Calculations on gaseous WOF4(NHMe2) (name: (dimethylamine)tetrafluorooxotungsten) with PBE0-D3(BJ)//ωB97X-D3(BJ) (remark: not checked against measurements) yield a vertical ionization energy of 10.82 eV, an adiabatic ionization energy (the cation is in loosely held pieces) of 8.86 eV, a vertical electron affinity of 1.13 eV, an adiabatic electron affinity of 1.66 eV and an anion vertical detachment energy of 2.35 eV. Calculations on an O atom (bonded to 1 In and 2 Ga at 1.83 to 2.35 Å) in amorphous InGaZnO_x (In/Ga/Zn molar ratio 1/3/2) (quenched sample no. 4, free of defects) with r²SCAN with semicore states (remark: such values missed their lab check; a learned potential made the glass) yield a quadrupole coupling C_Q of ¹⁷O of 5.19 MHz. Calculations on the gas-phase dissociative ionization e⁻ + Ru(NMe2)2 → Ru(NMe2)⁺ + NMe2 + 2 e⁻ with ωB97M-V//ωB97X-D3(BJ) (remark: not checked against measurements; a ground state's spin is unsure) yield a thermochemical threshold energy at 0 K of 9.53 eV. With HSE06 hybrid DFT, we obtain for a Ge_i center in beta-Si3N4 (in the lowest-lying minimum on its diffusion path) (remark: not checked against measurements) a lowest principal value of the elastic dipole (positive if it expands the crystal) (charge 0) of 3.1 eV, a middle principal value of the elastic dipole (positive if it expands the crystal) (charge 0) of 9.6 eV and a highest principal value of the elastic dipole (positive if it expands the crystal) (charge 0) of 9.6 eV. With r²SCAN ΔSCF on HSE06 geometries, we obtain for an O atom (bonded to 3 Hf at 2.04 to 2.22 Å; 6.1 Å into the amorphous HfO2 from the interface) in a stack of HfO2 on SiO2 (both amorphous, model 2) (remark: atoms' shifts narrowly missed their lab check; one small model of the interface) a core-level O 1s binding-energy shift (relative to the mean line inside the amorphous HfO2) of 0.25 eV. Calculations on a Zn atom (with a share of the trapped electrons; neighbours O at 1.97, 2.05 and 2.07 Å; nearest metal Zn at 2.50 Å; 1.58 Å from the defect) at an O vacancy holding one H (charge -1; as H on metal; the missing O was bonded to 4 Zn; nearest metals Zn at 1.1 Å, Zn at 1.6 Å, Zn at 2.2 Å, Zn at 3.2 Å and Zn at 3.3 Å) in amorphous In-Ga-Zn oxide (In:Ga:Zn = 1:1:4) with HSE06 on r²SCAN geometries (remark: such values missed their lab check; a learned potential made the glass; metals trap two of the electrons, and in HSE06 such forms are almost never as stable as charge +1; includes a lasting rearrangement of the glass) yield a quadrupole coupling C_Q of ⁶⁷Zn of -12.7 MHz and a field-gradient asymmetry η of 0.05. With scalar-relativistic r²SCAN, we obtain for the Ca–W pair (neutral atoms, isolated) (lowest-energy electronic solution found) a highest occupied orbital energy (0.7 Å apart) of -6.34 eV, a highest occupied orbital energy (0.8 Å apart) of -5.63 eV, a highest occupied orbital energy (0.9 Å apart) of -4.73 eV, a highest occupied orbital energy (1 Å apart) of -5.22 eV, a highest occupied orbital energy (1.1 Å apart) of -4.53 eV and a highest occupied orbital energy (1.2 Å apart) of -3.61 eV. Calculations on the reaction HfCl4 → HfCl3* + Cl* at a full inhibitor layer of diethyl sulfide (bound by Et2S → C2H5S* + C2H5*; 2.7 per nm²) on clean W(110) (A = 1.48 nm², P = 10 Pa) with transition-state theory on rev-vdW-DF2//r²SCAN+rVV10 (remark: not checked against measurements; from a constrained structure, not a true saddle; the product can fall back, so it assumes a further step that takes 1 s; the top may be a constrained point on the way into the layer; with estimated vibrations) yield a log10 of the net rate per site in s⁻¹, ignoring competing reactions (150 °C) of -6.5, a log10 of the net rate per site in s⁻¹, ignoring competing reactions (250 °C) of -7.9 and a log10 of the net rate per site in s⁻¹, ignoring competing reactions (350 °C) of -8.8. Calculations on an O atom (bonded to 3 In; to 4 In without the defect; 1.87 Å from the defect) at an O vacancy (charge +2; the missing O was bonded to 4 In; nearest metals In at 1.8 Å, In at 2.3 Å, In at 2.7 Å, In at 2.7 Å and In at 3.4 Å) in amorphous ternary oxide containing indium and zinc in a mole ratio of 1 to 1 with LAK on r²SCAN geometries (remark: such values missed their lab check; a learned potential made the glass; the structure isn't a minimum in HSE06; includes a lasting rearrangement of the glass) yield a quadrupole coupling C_Q of ¹⁷O of 3.39 MHz. With r²SCAN ΔSCF on r²SCAN+rVV10 geometries, we obtain for a C atom (bonded to 3 H and Si; one of 3 alike) of intact adsorbed SiHMe3 on clean NiAl(110) surface (θ = 1.08 nm⁻²) (remark: not checked against measurements) an initial-state part of the C 1s shift (relative to C bonded to 3 H and Si in gaseous SiHMe3, after adding the adsorbate-free surface's work function) of 1.09 eV. With HSE06-D3(BJ)//r²SCAN+rVV10, we obtain for the reaction H* + H* → H2(g) (recombinative desorption) at the two atoms of one dimer (Si-H and Si-H) on H-passivated Si(001)-(2×1) with a single Ge atom in the closest equivalent top-layer position that has no bond to the reaction site (2.36 nm² surface cell) (remark: not checked against measurements) a reaction energy (to the separated products) of 2.20 eV, a reaction energy (to the adsorbed products, before desorption) of 2.12 eV and a desorption energy of the gaseous product of 0.08 eV. Calculations on the Ta_Cu-V_Cu associate in fcc Cu (in the lowest-lying minimum on its diffusion path) with RPBE (remark: a rival form or path lies close; the same calculation in PBEsol missed its lab check) yield a lowest principal value of the elastic dipole (positive if it expands the crystal) of -0.3 eV, a middle principal value of the elastic dipole (positive if it expands the crystal) of 2.1 eV and a highest principal value of the elastic dipole (positive if it expands the crystal) of 3.2 eV.